Zr2CoNi (space group P21/m, #11), -0.5% biaxial strain in the (001) plane
functional: MACE-MPA-0 (machine-learned potential)
lowest optical-branch frequency at the BZ center (negative for an imaginary mode): 72.61 cm-1

GaAl2N3 (space group P31m, #157)
functional: r²SCAN
lowest optical-branch frequency at the BZ center (negative for an imaginary mode): 200.0 cm-1
κl,avg (300 K): 129.8 W m⁻¹ K⁻¹
lattice thermal conductivity perpendicular to the c axis at 300 K: 135.1 W m⁻¹ K⁻¹
κph ∥ c at 300 K: 119.2 W m⁻¹ K⁻¹
mean κ_lat of the monoisotopic crystal at T = 300 K: 134.8 W m⁻¹ K⁻¹

ZrAuCu (space group I4mm, #107)
functional: SevenNet-0 (machine-learned potential)
lowest optical-branch frequency at the BZ center (negative for an imaginary mode): 110.2 cm-1

CdHgZn2Te4 (space group Cm, #8), +2% uniaxial strain along [100], other dimensions held
functional: Stillinger-Weber (force field)
lowest optical-branch frequency at the BZ center (negative for an imaginary mode): 47.98 cm-1

GeSe (space group R-3m, #166), on the lattice of GeTe
functional: rVV10
lowest optical-branch frequency at the BZ center (negative for an imaginary mode): 32.81 cm-1

SrPbO3 (space group R-3), on the lattice of BaPbO3
functional: r²SCAN
lowest optical-branch frequency at the BZ center (negative for an imaginary mode): 88.97 cm-1
relative permittivity εr (electronic contribution, averaged over directions): 4.432
long-wavelength refractive index n∞ averaged over polarisation directions: 2.105

La4Au3Zn (space group P4/mmm, #123), at 8 GPa
functional: GGA-PBEsol
lowest optical-branch frequency at the BZ center (negative for an imaginary mode): 36.70 cm-1

HfCuIn (space group P63mc)
functional: r²SCAN
lowest optical-branch frequency at the BZ center (negative for an imaginary mode): 99.57 cm-1